DFT results

When an O atom (neighbours Ga at 1.85 Å (which has 4 O), Zn at 1.99 Å (4 O), Zn at 2.00 Å (4 O), In at 2.44 Å (5 O); 1.94 Å from the defect) at an O vacancy (charge +2; the missing O was bonded to 1 In and 2 Zn; nearest metals Zn at 2.0 Å, In at 2.2 Å, Zn at 2.4 Å, Ga at 2.7 Å and Ga at 2.7 Å) in non-crystalline InGaZnO4 is calculated with r2SCAN (remark: not checked against measurements; a learned potential made the glass; without the cell's charged background, about 0.2 eV higher per unit of positive charge; with the core hole its sign may differ), the O 1s binding energy shift in the initial-state approximation, relative to the O mean in the pristine film is 0.70 eV and the initial-state ΔBE(O 1s) vs. the same atom without the defect is 0.49 eV. When an O atom (bonded to 1 In and 2 Ga; 2.49 Å from the defect) at interstitial H (charge -1; as a hydroxyl; nearest metals Ga at 2.5 Å, Ga at 2.6 Å, In at 2.7 Å, In at 3.2 Å and Ga at 3.2 Å) in amorphous indium-gallium oxide (1:2 In:Ga) is calculated with r2SCAN (remark: not checked against measurements; a learned potential made the glass; metals trap two of the electrons, and in HSE06 such forms are almost never as stable as charge +1; without the cell's charged background, about 0.2 eV higher per unit of positive charge; with the core hole its sign may differ), the O 1s binding energy shift in the initial-state approximation, relative to the O mean in the pristine film is 0.49 eV and the initial-state ΔBE(O 1s) vs. the same atom without the defect is 0.04 eV. We ran r2SCAN on an O atom (bonded to 2 Ga and 2 Zn; 3.32 Å from the defect) at an O vacancy holding one H (charge -1; as H on metal; the missing O was bonded to 2 Ga and 1 Zn; nearest metals Zn at 1.8 Å, Ga at 1.9 Å, Ga at 2.1 Å, Zn at 2.7 Å and Ga at 3.4 Å) in amorphous gallium-zinc oxide (1:2 Ga:Zn) (remark: not checked against measurements; a learned potential made the glass; metals trap two of the electrons, and in HSE06 such forms are almost never as stable as charge +1; without the cell's charged background, about 0.2 eV higher per unit of positive charge; with the core hole its sign may differ) and found that its O 1s binding energy shift in the initial-state approximation, relative to the O mean in the pristine film is 0.91 eV and its initial-state ΔBE(O 1s) vs. the same atom without the defect is 0.09 eV. We ran r2SCAN on an O atom (bonded to 1 In and 3 Zn; 3.47 Å from the defect) at an O vacancy (charge 0; the missing O was bonded to 4 Zn; nearest metals Zn at 1.6 Å, Zn at 1.8 Å, Zn at 1.9 Å, Zn at 2.1 Å and Zn at 3.5 Å) in amorphous indium-zinc oxide (1:3 In:Zn) (remark: not checked against measurements; a learned potential made the glass; with the core hole its sign may differ) and found that its O 1s binding energy shift in the initial-state approximation, relative to the O mean in the pristine film is -0.11 eV and its initial-state ΔBE(O 1s) vs. the same atom without the defect is -0.05 eV. When an O atom (bonded to 3 In and 1 Zn; 3.87 Å from the defect) at an O vacancy holding one H (charge -1; as H on metal; the missing O was bonded to 3 In and 1 Zn; nearest metals In at 1.8 Å, In at 2.2 Å, Zn at 2.2 Å, In at 2.3 Å and Zn at 3.7 Å) in amorphous In-Ga-Zn oxide (In:Ga:Zn = 2:1:2) is calculated with r2SCAN (remark: not checked against measurements; a learned potential made the glass; it may ionize in a larger cell; metals trap two of the electrons, and in HSE06 such forms are almost never as stable as charge +1; without the cell's charged background, about 0.2 eV higher per unit of positive charge; with the core hole its sign may differ), the O 1s binding energy shift in the initial-state approximation, relative to the O mean in the pristine film is -0.24 eV and the initial-state ΔBE(O 1s) vs. the same atom without the defect is -0.33 eV. We ran r2SCAN on an O atom (bonded to 1 Ga and 3 Zn; 3.20 Å from the defect) at an O vacancy holding one H (charge +1; as H on metal; the missing O was bonded to 2 Ga and 1 Zn; nearest metals Ga at 1.8 Å, Zn at 2.0 Å, Ga at 3.1 Å, Ga at 3.5 Å and Zn at 3.6 Å) in amorphous gallium-zinc oxide (1:1 Ga:Zn) (remark: not checked against measurements; a learned potential made the glass; without the cell's charged background, about 0.2 eV higher per unit of positive charge; with the core hole its sign may differ) and found that its O 1s binding energy shift in the initial-state approximation, relative to the O mean in the pristine film is 0.47 eV and its initial-state ΔBE(O 1s) vs. the same atom without the defect is -0.07 eV. We ran r2SCAN on an O atom (bonded to 4 In; 3.30 Å from the defect) at an O vacancy with one H 2.1 Å away (charge -1; as H on metal; the missing O was bonded to 3 In; the metals nearest to the vacant site are In at 1.7 Å, In at 1.8 Å, In at 2.2 Å, In at 3.6 Å and In at 3.9 Å) in amorphous indium-zinc oxide (5:1 In:Zn) (remark: not checked against measurements; a learned potential made the glass; the structure isn't a minimum in HSE06; metals trap two of the electrons, and in HSE06 such forms are almost never as stable as charge +1; without the cell's charged background, about 0.2 eV higher per unit of positive charge; with the core hole its sign may differ) and found that its O 1s binding energy shift in the initial-state approximation, relative to the O mean in the pristine film is -0.10 eV and its initial-state ΔBE(O 1s) vs. the same atom without the defect is -0.16 eV. When an O atom (bonded to 3 In and 1 Ga; 2.88 Å from the defect) at an O vacancy with one H 4.0 Å away (charge -1; as H on metal; the missing O was bonded to 2 In and 2 Zn; the metals nearest to the vacant site are Ga at 1.6 Å, In at 1.6 Å, Zn at 2.1 Å, Ga at 3.2 Å and Zn at 3.4 Å) in amorphous oxide with a metal composition of In:Ga:Zn = 3:1:1 is calculated with r2SCAN (remark: not checked against measurements; a learned potential made the glass; it may ionize in a larger cell; metals trap two of the electrons, and in HSE06 such forms are almost never as stable as charge +1; without the cell's charged background, about 0.2 eV higher per unit of positive charge; with the core hole its sign may differ), the O 1s binding energy shift in the initial-state approximation, relative to the O mean in the pristine film is 0.07 eV and the initial-state ΔBE(O 1s) vs. the same atom without the defect is -0.08 eV.